| Formula | Case | Functional | Remark | Vibrational frequency of C in the fixed host (lowest of three modes) [cm⁻¹] | Vibrational frequency of C in the fixed host (middle of three modes) [cm⁻¹] | Vibrational frequency of C in the fixed host (highest of three modes) [cm⁻¹] |
|---|---|---|---|---|---|---|
| one additional C atom incorporated in an amorphous WN matrix | in one cell, at the most stable site, with nearby atoms W 2.05, W 2.07, W 2.09, W 2.16, W 2.22 Å away | DFT (r2SCAN) | a most stable site has a host atom moved to another place, and a lower one may have been missed; a learned potential made the glass | 485 | 718 | 747 |